First-principles data

La₄SiSbTe₂ in P2/m, No. 10
functional: r²SCAN+rVV10
second-order elastic constant C11: 102 GPa
second-order elastic constant C12: 31.0 GPa
second-order elastic constant C13: 44.3 GPa
second-order elastic constant C22: 102 GPa
second-order elastic constant C23: 44.3 GPa
second-order elastic constant C33: 85.1 GPa

C₁₂H₁₁NO₆ in P1̄, No. 2
functional: r²SCAN+rVV10
avg. Bader charge (C): 0.37 e
avg. Bader charge (H): 0.09 e
avg. Bader charge (O): -0.96 e
avg. Bader charge (N): 0.36 e

PrNiZn in P6̄2m, No. 189
functional: r2SCAN
bulk modulus: 81 GPa

Sr2Mg3Zn2 in C2/m
functional: r2SCAN
perceptual lightness L*: 86
a* (CIELAB colour): 1
CIE b*: 3
C* (CIELAB color): 3